{"compound": "Ruddlesden-Popper form of Sr5Ti4O13", "system": "(001) film at -3% biaxial strain, space group Ccce", "method": "r2SCAN+rVV10", "remark": "not checked against measurements", "mean strontium–ligand distance [Å]": 2.654, "minimum bond length around Sr [Å]": 2.512, "Sr-site ECoN": 9.9, "maximum displacement of strontium atoms from their ideal sites [Å]": 0.06, "mean titanium–ligand distance [Å]": 1.931, "minimum bond length around Ti [Å]": 1.901}
{"compound": "perovskite SrTiO3 with 4 Ba for Sr in 8 formula units", "system": "one quasi-random cell, (001) film clamped to the lattice of SrRuO3, space group P42mc", "method": "r2SCAN+rVV10", "remark": "not checked against measurements; for one orientation of the dopants", "mean strontium–ligand distance [Å]": 2.753, "minimum bond length around Sr [Å]": 2.680, "Sr-site ECoN": 11.7, "maximum displacement of strontium atoms from their ideal sites [Å]": 0.13, "mean barium–ligand distance [Å]": 2.809, "minimum bond length around Ba [Å]": 2.743}
{"compound": "B1-SrO/B1-BaO (001) superlattice", "system": "alternating 3 and 1 cation layers, stress-free, space group P4/mmm", "method": "r2SCAN+rVV10", "remark": "not checked against measurements", "mean strontium–ligand distance [Å]": 2.608, "minimum bond length around Sr [Å]": 2.514, "Sr-site ECoN": 5.9, "maximum displacement of strontium atoms from their ideal sites [Å]": 0.08, "mean barium–ligand distance [Å]": 2.657, "minimum bond length around Ba [Å]": 2.627}
{"compound": "Ruddlesden-Popper Sr4Ti3O10", "system": "stress-free, space group Cmce", "method": "r2SCAN+rVV10", "remark": "not checked against measurements; its symmetry isn't settled", "mean strontium–ligand distance [Å]": 2.705, "minimum bond length around Sr [Å]": 2.474, "Sr-site ECoN": 10.3, "maximum displacement of strontium atoms from their ideal sites [Å]": 0.02, "mean titanium–ligand distance [Å]": 1.951, "minimum bond length around Ti [Å]": 1.946}
{"compound": "Ruddlesden-Popper form of Sr2ZrO4", "system": "fully relaxed, space group P42/ncm", "method": "r2SCAN+rVV10", "remark": "not checked against measurements", "mean strontium–ligand distance [Å]": 2.614, "minimum bond length around Sr [Å]": 2.400, "Sr-site ECoN": 6.3, "maximum displacement of strontium atoms from their ideal sites [Å]": 0.14, "mean zirconium–ligand distance [Å]": 2.090, "minimum bond length around Zr [Å]": 2.070}
{"compound": "periodic (111) heterostructure of alternating SrTiO3 and LaScO3 perovskite layers", "system": "2/2 cation-layer period, stress-free, P1 symmetry", "method": "r2SCAN+rVV10", "remark": "not checked against measurements", "mean strontium–ligand distance [Å]": 2.687, "minimum bond length around Sr [Å]": 2.492, "Sr-site ECoN": 9.1, "maximum displacement of strontium atoms from their ideal sites [Å]": 0.18, "mean lanthanum–ligand distance [Å]": 2.566, "minimum bond length around La [Å]": 2.364}
{"compound": "SrCeO3 (hexagonal, 4H polytype)", "system": "fully relaxed, space group P31c", "method": "r2SCAN+rVV10", "remark": "not checked against measurements; the 4H hexagonal cell is probably only metastable; the 4H hexagonal cell's phonons weren't tested", "mean strontium–ligand distance [Å]": 2.537, "Sr-site ECoN": 5.7, "mean cerium–ligand distance [Å]": 2.264, "Ce-site ECoN": 6}